| crystal | symmetry | system | theory | remark | result |
|---|---|---|---|---|---|
| monoclinic ZrCu | Cm, monoclinic | +0.5% biaxial strain in the (001) plane | PBEsol | - | density of states within about 0.2 eV of the Fermi level 0.986 states/eV per atom |
| tetragonal MoZrK$_{2}$S$_{6}$ | P4/mmm, tetragonal | at 6 GPa | PBE | doubtful | density of states within about 0.2 eV of the Fermi level 0.450 states/eV per atom |
| tetragonal Sr$_{2}$SbNbO$_{6}$ | P4/mmm, tetragonal | - | PBE | doubtful | density of states within about 0.2 eV of the Fermi level 0.190 states/eV per atom |
| trigonal InAg$_{3}$ | P$\bar{3}$m1, trigonal | -1.2% biaxial strain in the (0001) plane | PBEsol | - | density of states within about 0.2 eV of the Fermi level 0.251 states/eV per atom; energy relative to the unstrained cell 2.971 meV/atom; mean in-plane stress, positive in tension -2.116 GPa |